Simulation summary

Calculations on the reaction O-H* + Ge(OMe)4 → O-Ge(OMe)3* + MeOH (first ligand exchange) on (101) surface of α-cristobalite SiO2 with 4.9 Q³ silanols per nm² (in-plane supercell area of 1.63 nm²) with transition-state theory on rev-vdW-DF2//r2SCAN+rVV10 (remark: r2SCAN+rVV10 missed its lab check on barriers) yield a log10(k/s⁻¹) from the adsorbed state at 100 °C of 2.4, a log10(k/s⁻¹) from the adsorbed state at 200 °C of 4.4, a log10(k/s⁻¹) from the adsorbed state at 300 °C of 5.7 and a log10(k/s⁻¹) from the adsorbed state at 400 °C of 6.6.